Calculated properties

rev-vdW-DF2 run on O on N's site beside a vacancy of N in free-standing monolayer h-BN finished: preferred charge state when the Fermi level lies at the middle of the band gap = 0.00 e
DFT-HSE06 run on diamond cubic Si (Fd-3m), interstitial Fe next to interstitial H, charge +2, spin 3/2, about Cs symmetry, nucleus: Si with 4 Si at 2.36 to 2.41 Å and 1 Fe at 2.77 Å, 2.77 Å from the atom with the most spin, mean of 2 alike (remark: the isotropic part lacks core polarization) finished: Fermi-contact hyperfine coupling a for silicon-29 = -5.01 MHz, anisotropic ²⁹Si hyperfine constant b (A∥ = a + 2b) = -0.32 MHz
RPBE on rescaled rev-vdW-DF2 geometries run on CoSi(100) slab with one Ta atom substituted at the Co site 0.9 Å below its Co/Si-terminated surface (remark: the same calculation in rev-vdW-DF2 missed its lab check on pure metals; the clean slab may be magnetic) finished: substitution energy ΔE_sub (Ta source: solid Ta, Co sink: bulk ferromagnetic Co) = 0.97 eV
CCSD(T)//ωB97X-D3(BJ) run on gas-phase dissociative ionization e⁻ + Hdmae → NMe2⁺ + CH2CH2OH + 2 e⁻, parent molecule: 2-dimethylaminoethanol (remark: a ground state's spin is unsure; the ion is taken intact, though it has a lower isomer) finished: 0 K thermochemical limit for the reaction = 12.39 eV
DD-RSH-CAM run on cubic GaSb, substitutional phosphorus impurity at the gallium site (remark: a charge may not be stable) finished: highest thermodynamically stable charge state = 2 e
optB88-vdW//rev-vdW-DF2 run on the reaction CH3C(CH2)(CH3)N* → CH3C(CH3)N* + CH2* on Mo(110) (remark: the same calculation in rev-vdW-DF2 missed its lab check) finished: ETS − EIS, with the adsorbed reactant as initial state = 0.57 eV
DFT-r2SCAN run on MgO (magnesium oxide) (Fm-3m), substitutional boron impurity at the magnesium site neighboring an oxygen vacancy, charge +3, Cs symmetry, local vibrational mode: the 3rd highest of 4, mostly of atoms other than the defect's B (remark: its lab check passed, but had no case like this) finished: ¹¹B→¹⁰B isotope shift of the harmonic frequency for the defect's B atom = 1.8 cm^-1
DFT-PBEsol run on bixbyite In2O3 (Ia-3), Al migration by the interstitial mechanism, path: the lowest for long-range travel, charge +3 (remark: not checked against measurements) finished: activation barrier for hopping = 1.48 eV, volume of migration, defined as +∂Em/∂p = -3.5 Å³, rate of change of the diffusion barrier with equibiaxial tensile strain in the (001) plane, lowest value over orientations = -16 meV/%, strain derivative of the migration barrier for biaxial strain in the (001) plane (tensile positive), maximum over orientations = 64 meV/%, lowest (signed) strain coefficient of the migration energy among orientations, under uniaxial tension along [110] = -44 meV/%, max. dE_m/dε over orientations (uniaxial stress ∥ [110], tensile ε > 0) = 87 meV/%
B3LYP-D4/C-PCM run on hydrolysis of the Si–C bond of SiF3-CH3 (a low-k organosilicate cluster model) in aqueous solution, 4 further explicit waters, in pure water, associative path (remark: this method missed its lab check) finished: increase in Gibbs energy at 25 °C across the pair of points setting the barrier in ωB97M-V = 158.2 kJ mol⁻¹
LAK on r2SCAN geometries run on amorphous phase of In-Ga-Zn-O with 4:1:1 cation stoichiometry, In atom (bonded to 5 O; 3.87 Å from the defect) at an O vacancy holding one H (charge -1; as H on metal; the missing O was bonded to 2 In and 2 Ga; nearest metals Ga at 1.8 Å, Ga at 2.2 Å, In at 2.3 Å, In at 2.3 Å and Ga at 3.4 Å) (remark: such values missed their lab check, which had only other elements; a learned potential made the glass; the structure isn't a minimum in HSE06; it may ionize in a larger cell; metals trap two of the electrons, and in HSE06 such forms are almost never as stable as charge +1) finished: C_Q(¹¹⁵In) = -213 MHz
LC-ωPBE-D3(BJ)/SMD//B3LYP-D4 run on HCl-induced Hf–O bond scission in HfF3-OSi(OH)3 (a cluster representing hafnium silicate) in water, 3 further explicit waters, etchant at 1 mol/L, its parts already together, a path on which the metal first binds the new group (remark: this method missed its lab check; the metal has fewer neighbors than in many solids, so may react far more easily than its film; the metal may hold too few waters; ωB97M-V's barriers on metals are below measured ones; forms with a further bridge, which can be much lower, were left out) finished: activation free energy at 25 °C (largest rise from the reactants or any earlier minimum) = 29.1 kJ mol⁻¹, log10 k (Eyring, per bond, k in s⁻¹, 25 °C, 1 M preassociated etchant) = 7.7
ωB97M-V//ωB97X-D3(BJ) run on gas-phase DI channel e⁻ + HfCl3I → 2e⁻ + HfCl2I⁺ + Cl (remark: not checked against measurements) finished: 0 K thermochemical limit for the reaction = 12.85 eV
B2GP-PLYP-D3(BJ)//ωB97X-D3(BJ) run on gas-phase dissociation ZnH(NEtMe) → ZnH + NEtMe (remark: not checked against measurements) finished: bond dissociation energy D_0 = 3.04 eV
transition-state theory on rev-vdW-DF2//r2SCAN+rVV10 run on amorphous Ta2O5 with 4.7 OH per 100 Å² of surface, reaction MoCl5 → MoCl4* + Cl* at a full inhibitor layer of butylphosphonic acid (bound by BuPO3H2 + OH* → PC4H10O3* + H2O; 4.7 per nm²), 1.27 nm² cell, gas at 10 Pa (remark: not checked against measurements; from a constrained structure, not a true saddle; one patch of a glass that a learned potential made; the slab has a lower form; with estimated vibrations) finished: log10 of the surface reaction rate constant relative to the adsorbed state, k in s⁻¹, T = 400 °C = -29.3
DFT-r2SCAN run on CoSi2 (cobalt silicide) (Fm-3m), shear displacement of 1/2[1-10] across the (111) slip plane, between atomic planes 1.49 Å apart, under 2% compressive biaxial strain in the plane (remark: not checked against measurements) finished: unstable stacking fault energy γ_usf with in-plane relaxation also allowed = 1832 mJ/m², fractional slip displacement at the energy maximum, with lateral as well as normal relaxation = 0.5
optB88-vdW//r2SCAN+rVV10 run on wurtzite CoO(0001) with 5.7 bridging OH per nm² (a model of cobalt's native oxide), reaction MoCl5 → MoCl4* + Cl*, 1.40 nm² cell (remark: r2SCAN+rVV10 missed its lab check on barriers; a higher saddle may lie on the way; a lower path may exist; includes a rearrangement of the surface; other bonds change too; this method nearly closes the oxide's gap) finished: energy barrier with respect to the adsorbed state = 0.34 eV
DFT-r2SCAN run on 4H-SiC (P63mc), substitutional osmium impurity at the silicon site, on the hexagonal site of Si, net spin 0 μB at charge 0 and 1 μB at charge -1 (remark: such values missed their lab check) finished: lattice relaxation energy in charge state 0, starting from the relaxed structure of charge state -1 = 0.25 eV, Huang-Rhys parameter for charge state 0, from the relaxed geometry of charge state -1 = 2.8, effective phonon energy ħΩ in charge state 0, along the 0/-1 configuration coordinate = 74 meV, lattice relaxation energy in charge state -1, starting from the relaxed structure of charge state 0 = 0.23 eV, Huang-Rhys parameter for charge state -1, from the relaxed geometry of charge state 0 = 2.7, effective phonon energy ħΩ in charge state -1, along the 0/-1 configuration coordinate = 71 meV
r2SCAN+rVV10 run on clean GaN(11-20), reaction Mg(C5H5)2(g) → MgC5H5* + C5H5* (dissociative adsorption; MgC5H5 goes to the Ga atom and C5H5 to the N atom) at two bonded surface atoms (bare Ga and bare N), 1.14 nm² cell (remark: this method missed its lab check on barriers; a higher saddle may lie on the way; a lower path may exist; crowded by its periodic images; one fragment hasn't reached its own site; the saddle covers only a later part of the step; the saddle covers only part of the step) finished: forward barrier from the beginning of the reaction path = 1.24 eV, apparent barrier referenced to separated reactants = -0.47 eV, reverse barrier height Eb,rev = 0.83 eV, overall energy barrier (largest rise from any state to a later one) = 1.24 eV
DFT-r2SCAN run on a-In-Ga-O with an In:Ga atomic ratio of 2:1 (remark: a learned potential made the glass; sensitive to soft modes) finished: ionic part of the static dielectric constant = 11.0
LAK on r2SCAN geometries run on amorphous InGaZnO4 quenched at 270 K/ps, Zn atom (bonded to 4 O at 1.91 to 2.07 Å), defect-free, quenched sample 6 (remark: such values missed their lab check; a learned potential made the glass) finished: ⁶⁷Zn quadrupolar coupling constant C_Q = -15.1 MHz
DD-RSH-CAM run on zinc-blende GaAs, substitutional manganese impurity at the gallium site (remark: spin-orbit coupling matters here, and is left out; may be too deep; less sure for a partly filled d or f shell; this method missed its lab check) finished: E(-/0) - E_VBM = 0.23 eV, E_CBM - E(-/0) = 1.34 eV [experiment: GaAs (F-43m): defect level above the valence band 110 meV (for Mn, acceptor), defect level above the valence band 98 meV (for Mn, acceptor activation energy, in p-type layer converted by annealing in hydrogen)]
DFT-PBEsol run on wurtzite GaN with Gd on 33.3% of the cation sites, (0001) film at -3% biaxial strain, one quasi-random Ga32Gd16N48 cell (remark: not checked against measurements) finished: piezoelectrically stiffened longitudinal sound velocity along the c axis = 6.02 km/s
B2GP-PLYP-D3(BJ)//ωB97X-D3(BJ) run on gaseous HNEt2, name: diethylamine finished: ionization energy without geometry relaxation = 8.69 eV, adiabatic ionisation potential (AIP) = 7.94 eV
PBE0-D3(BJ)//ωB97X-D3(BJ) run on the gas-phase dissociative ionization e⁻ + WMe3 → WMe2 + CH3⁺ + 2 e⁻ (remark: not checked against measurements) finished: 0 K thermochemical limit for the reaction = 12.95 eV